DFT (r2SCAN) run on Ti diffusion along the coincidence interface of Mo(110) with Ta-terminated WC-type TaN(0001), matched at 15:14 surface cells, rotated by 0.4°, TaN strained by 1.4% and -0.7% (remark: this method missed its lab check; an idealized interface) finished: activation energy for migration of the Ti–vacancy pair on Mo sites along [-111] = 1.95 eV, activation energy for migration of the Ti–vacancy pair on Mo sites along [1-12] = 1.55 eV